Calculated properties

compound  system  method  remark  result
dissociation of adsorbed SiCl2CH3 into adsorbed SiClCH3 and Cl on Cu(111)  -  rev-vdW-DF2  not checked against measurements  reaction energy (each species adsorbed separately) 0.04 eV
loss of one H atom from adsorbed CH<sub>3</sub>CH<sub>2</sub>CH<sub>2</sub>C to the W(110) surface, leaving CH<sub>3</sub>CH<sub>2</sub>CHC* and H*  -  RPBE//rev-vdW-DF2  not checked against measurements  reaction energy (each species adsorbed separately) 0.00 eV
a-Si<sub>3</sub>N<sub>4</sub> slab terminated by NH<sub>2</sub> (4.3 nm⁻²) and NH (4.3 nm⁻²)  reaction [C2H2N3]* + MoCl5 → Cl* + [C2H2N3]MoCl4 at a full inhibitor layer of 1,2,4-triazole (bound by triazole + NH2* → C2H2N3* + NH3; 3.4 per nm²), 1.16 nm² supercell  r2SCAN+rVV10  not checked against measurements; its edge-sharing tetrahedra may be unusually reactive; one patch of a glass that a learned potential made; the slab has a lower form  reaction energy (from the separated reactants to the adsorbed products) -0.54 eV; reaction energy (from the separated reactants to the separated products) 0.25 eV
dissociation of adsorbed CHCHCHCHC into adsorbed CHCHCHC and CH on the Si-terminated C54 TiSi<sub>2</sub>(111) surface  -  RPBE//rev-vdW-DF2  not checked against measurements; the surface itself rearranges  reaction energy (each species adsorbed separately) 0.64 eV
*Ru(CH<sub>2</sub>CHCH<sub>2</sub>)<sub>2</sub> + *H → *Ru(CH<sub>2</sub>CHCH<sub>2</sub>) + *CH<sub>3</sub>CHCH<sub>2</sub> on Ru(0001)  -  RPBE//rev-vdW-DF2  this method puts whole depositions too far uphill  reaction energy (each species adsorbed separately) -0.45 eV
Mo(110) with 8.0 O/nm² on the terrace  etch step *MoO2 + *O → MoO3(g) (the Mo is an adatom, and takes O from the terrace), 1.12 nm² surface cell  RPBE//r2SCAN+rVV10  not checked against measurements  reaction energy (to the separated products) 3.20 eV; reaction energy (to the adsorbed products, before desorption) 0.35 eV; desorption energy of the gaseous product 2.85 eV; reaction energy (to the adsorbed product in its lowest form found) -0.04 eV; desorption energy of the gaseous product (from its lowest adsorbed form found) 3.25 eV
a-Al<sub>2</sub>O<sub>3</sub> with an OH site density of 7.2 sites/nm²  reaction Mo(C6H6)2 → Mo(C6H6)* + C6H6 at a full inhibitor layer of bis(dimethylamino)dimethylsilane (bound by SiMe2(NMe2)2 + H* → SiC4H12N* + C2H7N; 1.8 per nm²), less one molecule per cell,, 1.11 nm² supercell  rev-vdW-DF2//r2SCAN+rVV10  not checked against measurements; a structure isn't fully relaxed; one patch of a glass that a learned potential made; the slab has a lower form  reaction energy (from the separated reactants to the separated products) 1.79 eV
Si<sub>3</sub>H<sub>8</sub>* dissociation to SiH<sub>3</sub>SiHSiH<sub>3</sub>* and H* on NiSi(010) with mixed Ni/Si termination (indexed with b < a < c)  -  r2SCAN+rVV10//rev-vdW-DF2  not checked against measurements; an adsorbate has partly split; the surface itself rearranges; a bond is so stretched that an adsorbate may be little more than its pieces  reaction energy (each species adsorbed separately) -1.17 eV
bare TiN(100)  reaction APTES → C9H22NO3Si* + H* (by C-H scission, with the H going to the surface's N; APTES = (3-aminopropyl)triethoxysilane), 1.16 nm² cell  rev-vdW-DF2//r2SCAN+rVV10  not checked against measurements  reaction energy (from the separated reactants to the adsorbed products) -1.52 eV
reaction C2H6* → C2H5* + H* on Si-terminated ZrSi2(021) (axes c < a < b)  -  rev-vdW-DF2  not checked against measurements  reaction energy (each species adsorbed separately) -0.79 eV
a-SiO<sub>2</sub> with an OH site density of 4.1 sites/nm²  reaction O-H* + AlMe2(OiPr) → O-AlMe2* + iPrOH (AlMe2(OiPr) = isopropoxodimethylaluminium) at a full inhibitor layer of (dimethylamino)trimethylsilane (bound by SiMe3(NMe2) + H* → SiC3H9* + C2H7N; 2.8 per nm²), less one molecule per cell,, 1.45 nm² supercell  optB88-vdW//r2SCAN+rVV10  not checked against measurements; one patch of a glass that a learned potential made; the slab has a lower form  reaction energy (from the separated reactants to the adsorbed products) -1.55 eV; reaction energy (from the separated reactants to the separated products) -0.83 eV
Si(100) 2×1 with both atoms of every dimer bearing one F  etch step (*Si)SiF3 + F(g) → *Si• + SiF4(g) (F• breaking the last Si-Si back bond; once the site has reacted with 2 F2), 1.18 nm² surface cell  r2SCAN+rVV10  not checked against measurements  reaction energy (from the separated reactants to the separated products) -4.32 eV